Compound  Space group  Case  Method  E_vac − E_CBM [eV]
Pb₃S₂Se  P2₁/m  (010) surface plane, 8.4 Å film  hybrid DFT (HSE06)  3.02
AgBaTe₃V  P2₁/m  (010) surface plane, 8.5 Å film  MS1  4.16
PtTe₂  -  2D sheet  DFT-PBEsol  4.03
S₇Se₃Sn₃Zr₂  Cm  2D sheet, 2 layers  rVV10  5.59